Formula	Method	Remark	Shortest Ir-Ir bond length at the adsorbate/surface interface [Å]	Closest C(ads)–Ir(surf) contact [Å]	r_max(Ir–C), adsorbate-internal bonds [Å]	Longest carbon-carbon bond length in the adsorbate [Å]	Intramolecular C–H bond length of the adsorbed species [Å]
Ir(C2H4)2Cp adsorbed on Ir(211)	rev-vdW-DF2	some starts fell apart, so it may be short-lived	2.60	2.12	2.24	1.52	1.16